Simulation summary

Task: estimate the RPBE//rev-vdW-DF2 result for the reaction Ni(CH2CHCH2)(Cp)* → Ni(Cp)* + CH2CHCH2* on Ni/Si-terminated NiSi(111) precovered with 2.6 Si per nm² (1.16 nm² cell).
Answer: activation barrier from the adsorbed reactant 0.39 eV and energy of the transition state relative to the gas-phase reactant -0.05 eV

Q: What does r2SCAN on r2SCAN+rVV10 geometries give for a Cl atom (in Cl2Ti; bonded to Ti, and to Mo of the surface) of the adsorbed product of the step TiCl3* → TiCl2* + Cl* (earlier: TiCl4 dissociates at its bond to Cl) on pristine molybdenum (110) substrate (coverage 0.89 per nm²) (remark: the product may have lower forms)?
A: The Bader charge of Cl (ground state) is -0.68 e, the Bader charge of Cl (with the core hole, counting its charge) is -0.09 e and the adsorbate's gain of Bader electrons with the core hole (which overstates the charge transfer) is 0.65.

Task: estimate the r2SCAN+rVV10 result for planar-constrained hexagonal h-AlN with 8.33% of the cations replaced by La (clamped to the wurtzite phase's (0001) plane at +2% biaxial strain, one quasi-random Al44La4N48 cell) (remark: not checked against measurements).
Answer: lattice constant a 3.243 Å and lattice constant c 4.560 Å

Task: estimate the PBE0-D3(BJ)//ωB97X-D3(BJ) result for the reaction CrOCl₂(g) + e⁻ → CrCl₂⁻(g) + O(g) (remark: not checked against measurements).
Answer: thermochemical threshold energy at 0 K 1.87 eV

Task: estimate the r2SCAN result for (O₂)_i in a-InGaZnO₄ (at a site beside a void where it rests at charge 0 as a triplet O2 molecule, with O bonded to Zn at 2.47 Å, and O bonded to In at 2.52 Å, In at 2.59 Å, Fermi level at the conduction band minimum, against O2 gas) (remark: a learned potential made the glass; not checked against measurements, and a related check on crystals missed; without dispersion; one site in one model).
Answer: formation energy (charge 0) 0.78 eV, formation energy (charge -1) 0.10 eV and formation energy (charge -2) -0.25 eV

Q: What does r2SCAN+rVV10 give for wurtzite Al₀.₇₅Sc₀.₂₅N doped with O (6.25% of anion sites), charge-compensated by cation vacancies (2.08% of cation sites) ((0001) film at -2% biaxial strain, one quasi-random Al35Sc12N45O3 cell, single domain) (remark: not checked against measurements)?
A: The piezoelectric constant e33 is 1.57 C/m², the piezoelectric constant e31 is -0.75 C/m², the piezoelectric constant e15 is -0.41 C/m² and the piezoelectric constant e31,f of a clamped film is -1.41 C/m².

Task: estimate the ωB97X-D3(BJ) result for gaseous HfF2 (name: hafnium difluoride).
Answer: harmonic wavenumber (mode 1 of 3 in ascending order) 91 cm-1, harmonic wavenumber (mode 2 of 3 in ascending order) 650 cm-1 and harmonic wavenumber (mode 3 of 3 in ascending order) 658 cm-1

Task: estimate the RPBE ΔSCF on r2SCAN+rVV10 geometries result for a Cl atom (bonded to Nb, and to 2 Ru of the surface; one of 2 alike) of intact adsorbed NbCl5 on bare Ru(0001) (coverage 0.99 per nm²) (remark: its lab check passed, but had no case like this).
Answer: core-level Cl 2p3/2 binding energy (from the Fermi level, calibrated to one measured line) 198.88 eV

Q: What does RPBE//r2SCAN+rVV10 give for the reaction Hf(acac)* + 3 F* → Hf vacancy + HfF3(acac)(g) at a top Hf atom (originally bonded to 5 F and 1 O) on amorphous HfO2 with 6.7 F per nm² (1.19 nm² cell) (remark: not checked against measurements; a state may be metastable; one patch of a glass that a learned potential made; the surface is metastable, as it has a lower form)?
A: The desorption energy of the etch product is 1.42 eV.

Q: What does HISS give for Ru on Zr's site in monoclinic ZrO2 (P21/c) (net spin 3 μB at charge +1 and 2 μB at charge 0) (remark: the host also self-traps holes; such values missed their lab check)?
A: The emission width at 0 K (hole capture at charge 0) is 0.53 eV.

Task: estimate the HSE06 ΔSCF on r2SCAN geometries result for an O atom (neighbours Ga at 1.78 Å (which has 4 O), Ga at 1.79 Å (5 O); 2.93 Å from the defect) at an O vacancy (charge 0; the missing O was bonded to 3 Ga; nearest metals Ga at 1.4 Å, Ga at 1.5 Å, Ga at 2.1 Å, Ga at 3.2 Å and Ga at 3.3 Å) in amorphous oxide of Ga and Zn in the atomic ratio 5:1 (remark: not checked against measurements; a learned potential made the glass).
Answer: core-level O 1s binding-energy shift (relative to its element's mean in the defect-free film) -1.37 eV

Task: estimate the PBEsol result for Ca migration by the vacancy mechanism in bixbyite In2O3 (Ia-3) (path: the lowest for long-range travel, on In's site, paired with a vacancy of In, charge -4) (remark: the pair may not be bound; a rival form or path lies close; not checked against measurements).
Answer: lowest principal value of the saddle's elastic dipole less the ground state's orientation average (positive if it expands the crystal) -7.6 eV, middle principal value of the saddle's elastic dipole less the ground state's orientation average (positive if it expands the crystal) 1.5 eV and highest principal value of the saddle's elastic dipole less the ground state's orientation average (positive if it expands the crystal) 4.2 eV

Q: What does HSE06 give for Sc on Si's site in alpha-Si3N4 (P31c) (on the 6c site with 4 N neighbours at a mean 1.74 Å, with the pure elements as reservoirs) (remark: a hybrid suits this metal reservoir poorly; not checked against measurements)?
A: The formation energy with Fermi level in mid gap is -0.18 eV, the most stable charge with Fermi level in mid gap is -1 e, the formation energy with Fermi level at valence band top (charge +1) is 1.11 eV and the formation energy with Fermi level at valence band top (charge -1) is 2.89 eV.

Q: What does PBEsol give for wurtzite AlN with Mg on 8.33% of the cation sites and Ti on 8.33% of the cation sites ((0001) film at -3% biaxial strain, one quasi-random Al40Mg4Ti4N48 cell, single domain) (remark: not checked against measurements)?
A: The elastic constant C11 is 386 GPa, the elastic constant C12 is 175 GPa, the elastic constant C13 is 120 GPa, the elastic constant C33 is 369 GPa and the elastic constant C44 is 86 GPa.

Q: What does transition-state theory on HSE06-D3(BJ)//r2SCAN+rVV10 give for the etch step (*O)3SiBr + H2O(g) → (*O)3Si(OH) + HBr(g) (H2O replacing Br) on α-cristobalite SiO2(101) with 4.9 single silanols per nm² (1.63 nm² cell) (remark: r2SCAN+rVV10 missed its lab check on barriers; a higher saddle may lie on the way)?
A: The log10 of the rate of crossing the barrier in s⁻¹ (from the gas at 1 Torr, per free site, 25 °C) is -7.5, the log10 of the rate of crossing the barrier in s⁻¹ (from the gas at 1 Torr, per free site, 250 °C) is -3.8, the log10 of the rate of crossing the barrier in s⁻¹ (from the gas at 1 Torr, per free site, 600 °C) is -1.7, the log10 of the rate constant of crossing the barrier in s⁻¹ (from the adsorbed state, 25 °C) is -6.3, the log10 of the rate constant of crossing the barrier in s⁻¹ (from the adsorbed state, 250 °C) is 1.2 and the log10 of the rate constant of crossing the barrier in s⁻¹ (from the adsorbed state, 600 °C) is 5.1.

Task: estimate the r2SCAN-D4//ωB97X-D3(BJ) result for the gas-phase silylation Al(CH3)2Cl + SiH2Cl2 → Al(SiHCl2)(CH3)2 + HCl (remark: not checked against measurements; the saddle lies below the separated products).
Answer: activation enthalpy at 298 K (from separated reactants, singlet path) 143.3 kJ/mol

Task: estimate the DD-RSH-CAM result for Al on Pb's site in PbZrO3 (Pbam) (on the 4h site with 8 O neighbours at a mean 2.73 Å) (remark: a lower state may be missing; this method missed its lab check).
Answer: transition level above valence band (+1/-1) 4.06 eV and transition level below conduction band (+1/-1) 0.31 eV

Task: estimate the HSE06 at r2SCAN's lattice result for a substitutional nitrogen atom complexed with a substitutional nitrogen atom in diamond cubic Si (charge 0, D3d symmetry, local vibrational mode: the highest of 2, shared by the defect's N and N, 2-fold degenerate).
Answer: harmonic wavenumber (64-site cell, one k-point) 687 cm-1

Task: estimate the LAK on r2SCAN geometries result for an In atom (bonded to 6 O at 2.09 to 2.25 Å) in amorphous oxide with a metal composition of In:Ga:Zn = 4:1:1 (defect-free, quenched sample 1) (remark: such values missed their lab check, which had only other elements; a learned potential made the glass).
Answer: quadrupole coupling C_Q of ¹¹⁵In -164 MHz

Q: What does PBEsol + Landauer transport give for interstitial N at the Σ7 (321)[-111] symmetric tilt grain boundary in CsCl-type NiAl (3.26 solute atoms per nm²) (remark: the same calculation in r2SCAN missed its lab check on pure metals' clean boundaries; may not be converged)?
A: The specific resistance added to the clean boundary's is 0.486 fΩ m², the specific resistance is 1.20 fΩ m², the mean electron reflection probability is 55.7 % and the Landauer conductance per area is 0.4654 ×10¹⁵ S/m².

Q: What does scalar-relativistic r2SCAN give for an isolated pair of neutral Sr and Zr atoms (lowest electronic state found, spin-unrestricted)?
A: The expectation value of S² (2.2 Å apart) is 6.09, the expectation value of S² (2.4 Å apart) is 6.28 and the expectation value of S² (2.6 Å apart) is 6.43.

Task: estimate the PBEsol result for the Zr adatom on Al-terminated D023 Al3Zr(001) (ideal cut, lowest-energy termination) (remark: the same calculation in r2SCAN missed its lab check on pure metals' adatoms; its lowest form is Zr on Al's site plus Al adatom; this ideal face wouldn't be stable in equilibrium).
Answer: migration barrier 2.06 eV, activation energy of diffusion, formation plus migration (stoichiometric crystal at 300 °C) 3.24 eV and saddle-point energy relative to the unreconstructed defect 1.03 eV

Q: What does PBE0-D3(BJ)/SMD//B3LYP-D4 give for the aqueous SiH₂(GeH₃)-GeH₃ + HF reaction (Si–Ge cleavage, SiGe cluster model) (3 further explicit waters, etchant at 1 mol/L, associative path) (remark: this method missed its lab check)?
A: The Gibbs energy of the reactant complex relative to the separated reactants (25 °C) is 26.2 kJ/mol, the Gibbs energy of the first intermediate relative to the separated reactants (adduct, 25 °C) is 77.7 kJ/mol, the Gibbs energy of the second transition state relative to the separated reactants (Si-Ge breaks, 25 °C) is 94.5 kJ/mol, the Gibbs energy of the second intermediate relative to the separated reactants (with the bond broken and a new group on the center, 25 °C) is 93.3 kJ/mol and the Gibbs energy of the product complex relative to the separated reactants (25 °C) is -12.9 kJ/mol.

Q: What does rev-vdW-DF2 give for Hf(NEt2)4 adsorbed on TiN(111), with a full layer of NH in the places of the next N (coverage 0.68 per nm², intact) (remark: not checked against measurements; an idealized termination)?
A: The adsorption energy (negative if bound) is -0.88 eV.

Q: What does DD-r2SCAN give for O on C's site next to O on C's site in 4H-SiC (P63mc) (in its lowest form at each charge) (remark: not checked against measurements)?
A: The relaxation volume (charge -1, Fermi level at the valence band top) is 2.9 Å³, the relaxation volume (charge -1, Fermi level at the conduction band bottom) is 2.5 Å³, the slope of the formation energy with tensile biaxial strain in the (001) plane (charge -1, Fermi level at the valence band top) is -9 meV/%, the slope of the formation energy with tensile strain under uniaxial stress along [100] (charge -1, Fermi level at the valence band top, minimum over orientations) is -14 meV/% and the slope of the formation energy with tensile strain under uniaxial stress along [100] (charge -1, Fermi level at the valence band top, maximum over orientations) is 3 meV/%.

Q: What does r2SCAN+rVV10 give for the etch step (*Ge)2(*SiH)Ge(OH) + H2O(g) → (*Ge)(*SiH)Ge(OH)2 + *GeH (H2O breaking the Ge-Ge back bond) on H-covered Si₀.₅Ge₀.₅(100) surface (2×1, 1 H on each dimer atom) (1.22 nm² cell) (remark: this method missed its lab check on barriers; one random arrangement of the alloy)?
A: The activation barrier (from the adsorbed state) is 1.61 eV, the transition-state energy (relative to the separated reactants) is 1.12 eV and the reverse barrier is 0.78 eV.

Q: What does r2SCAN give for amorphous TaN with one added Cu atom (relaxed from the largest voids, mean over sites) (remark: a learned potential made the glass)?
A: The Bader charge of Cu (at rest) is 0.24 e, the Bader volume of Cu (at rest) is 12.4 Å³, the magnetic moment of Cu (at rest) is 0.0 μB and the distance from Cu to its nearest atom (at rest) is 1.95 Å.

Q: What does B2GP-PLYP-D3(BJ)//ωB97X-D3(BJ) give for the gas-phase ion-pair formation e⁻ + LaCl2(NEtMe) → LaCl2⁻ + NEtMe⁺ (rearranged) + e⁻ (remark: not checked against measurements)?
A: The thermochemical threshold energy at 0 K is 7.70 eV.

Q: What does r2SCAN give for Pca2_1 HfO₂ with 12.5 cat.% La clustered on adjacent cation sites and compensating V_O on 3.12% of O sites (stress-free, Hf28La4O62 cell, single domain, axis 1 the long one and 3 along the polarization as counted from fluorite) (remark: not checked against measurements; the polar phase is strongly distorted; functionals disagree widely)?
A: The piezoelectric constant d33,f of a clamped film (along c) is -2.25 pm/V.

Q: What does HSE06 on r2SCAN geometries give for Sc substituting for Al at an intrinsic stacking fault (ISF) on (111) in aluminum arsenide (AlAs) (F4̄3m, cubic) (charge 0) (remark: not checked against measurements)?
A: The segregation energy (on the site nearest the fault plane, negative if bound) is -0.077 eV.

Q: What does r2SCAN+rVV10 on rescaled rev-vdW-DF2 geometries give for diffusion of subsurface S toward the Rh(111) surface (1.8 S atoms/nm², from its most stable site up to 2.15 Å deep to that on the surface) (remark: not checked against measurements; the slab may have a lower magnetic state; a host atom moved far off its site; the saddle leads to a state with a displaced host atom)?
A: The overall barrier (without zero-point energy) is 0.19 eV.

Task: estimate the rev-vdW-DF2 result for the reaction Si(CH3)2(N(C(CH3)(NCH3))(CH3))* → Me-amd* + Si(CH3)2* on Ni(111) (Me-amd: N,N'-dimethylacetamidinate) (remark: this method missed its lab check).
Answer: activation barrier from the adsorbed reactant 0.30 eV